{"compound": "amorphous InGaZnO4 generated with a cooling rate of 3 K/ps", "system": "O atom (bonded to 1 In and 3 Zn; 2.79 Å from the defect) at an O vacancy (charge +2; the missing O was bonded to 3 In; nearest metals In at 2.2 Å, In at 2.3 Å, In at 2.4 Å, Zn at 2.8 Å and Ga at 3.4 Å)", "method": "LAK on r2SCAN geometries", "remark": "such values missed their lab check; a learned potential made the glass; includes a lasting rearrangement of the glass; the sign means little, as η is near 1", "¹⁷O quadrupole coupling C_Q (eQV_zz/h) [MHz]": 2.63}